1. B solute atom at a CSL interface of Cu(111) and Ru(0001), substituting on the most open Cu site, one solute atom per 0.72 nm², matched at 13:12 surface cells, rotated by 16.1°, Ru strained by -2.7% and -2.7%: r²SCAN (remark: not checked against measurements; an idealized interface, with no sites tried inside the Ru) energy of the segregated solute minus that of the solute on an interstitial site in bulk Cu -1.28 eV
2. interfacial C in the Cu(111)/SiO₂(0001) coincidence interface (crystalline SiO₂, α-quartz structure, O-terminated), most stable interstitial site, one solute atom per 0.66 nm², matched at 4:1 surface cells, rotated by 0°, SiO2 strained by 2.8% and 2.8%: r²SCAN (remark: not checked against measurements; an idealized interface, with no sites tried inside the SiO2; a lower, rearranged form isn't counted) energy of the segregated solute minus that of the solute on an interstitial site in bulk Cu -0.39 eV
3. H at the Σ9 (111)/(-1-15)[1-10] asymmetric tilt grain boundary in fcc Cu, most stable interstitial site, one solute atom per 1.00 nm²: r²SCAN (remark: this method missed its lab check) energy of the segregated solute minus that of the solute on an interstitial site in bulk Cu -0.12 eV
4. C at the coincidence interface of Cu(111) with bcc Ta(110), one solute atom per 0.78 nm², matched at 14:10 surface cells, rotated by 10.2°, Ta strained by 3.1% and -2.7%: RPBE (remark: not checked against measurements; an idealized interface, with no sites tried inside the Ta) segregation energy at the most stable site, relative to an interstitial site in bulk Cu (negative = favorable segregation) -3.32 eV
5. O at the coincidence interface of Cu(111) with Si-terminated 3C-SiC(111), one solute atom per 0.72 nm², matched at 13:9 surface cells, rotated by 13.9°, SiC strained by -1.4% and -1.4%: GGA-PBEsol (remark: not checked against measurements; an idealized interface, with no sites tried inside the SiC) segregation energy at the most stable site, relative to an interstitial site in bulk Cu (negative = favorable segregation) -2.43 eV
6. boron at the coincidence-lattice interface of copper (111) with the nitrogen-terminated (111) face of TiN, substituting on the most open Cu site, one solute atom per 0.66 nm², matched at 4:3 surface cells, rotated by 30°, TiN strained by -2.4% and -2.4%: r²SCAN (remark: not checked against measurements; an idealized interface, with no sites tried inside the TiN) energy of the segregated solute minus that of the solute on an interstitial site in bulk Cu 0.12 eV
7. C at the coincidence interface of Cu(111) with two sheets of graphene, one solute atom per 0.66 nm², matched at 12:13 surface cells, rotated by 16.1°, graphene strained by -1.5% and -1.5%: RPBE+D4 (remark: not checked against measurements; an idealized interface, with no sites tried inside the graphene) segregation energy at the most stable site, relative to an interstitial site in bulk Cu (negative = favorable segregation) -0.31 eV
8. O at the coincidence-site interface formed by Cu(111) and wurtzite-type AlN(0001) with Al termination, one solute atom per 0.72 nm², matched at 13:9 surface cells, rotated by 13.9°, AlN strained by -2.2% and -2.2%: RPBE (remark: not checked against measurements; an idealized interface, with no sites tried inside the AlN) segregation energy at the most stable site, relative to an interstitial site in bulk Cu (negative = favorable segregation) -2.38 eV
9. C solute atom at a CSL interface of Cu(111) and Ti(0001), one solute atom per 0.66 nm², matched at 4:3 surface cells, rotated by 30°, Ti strained by -0.6% and -0.6%: r²SCAN (remark: not checked against measurements; an idealized interface, with no sites tried inside the Ti; a lower, rearranged form isn't counted) segregation energy at the most stable site, relative to an interstitial site in bulk Cu (negative = favorable segregation) -2.27 eV
10. C at the Ta-terminated Cu(111)/B1-TaN(111) coincidence interface, one solute atom per 0.72 nm², matched at 13:9 surface cells, rotated by 13.9°, TaN strained by -2.3% and -2.3%: GGA-PBEsol (remark: not checked against measurements; an idealized interface, with no sites tried inside the TaN; the partner has distorted) segregation energy at the most stable site, relative to an interstitial site in bulk Cu (negative = favorable segregation) -2.00 eV